Calculated properties

Crystal & Case & Functional & Remark & TS energy shift, covered minus clean surface, gas-referenced [eV] \\
\hline
reaction HCOOH* → HCO* + OH* on Ru(0001) precovered with 1.3 (EtCp) per nm² & lateral cell area: 1.59 nm² & RPBE//rev-vdW-DF2 & the clean surface's cell may differ in width & 0.09 \\